- alpha-cristobalite SiO2 (101) surface carrying 4.9 × 10¹⁴ single silanols/cm², band of the symmetric Ru-C stretch of CH bonded to two C and Ru (mixed with the skeletal bend at Ru bonded to seven C and O; one mode per cell) at the reacting site before the step O-Ru(C5H5)(CO)2* + H2O → O-Ru(OH)(CO)2* + CpH (earlier: RuCpEt(CO)2 binds at O-H and loses Et as C2H6), 1.6 nm² cell: rev-vdW-DF2 (remark: not checked against measurements; less sure, as it couples to atoms that were held) per-cell infrared absorption intensity for light polarized normal to the surface 2.6 km/mol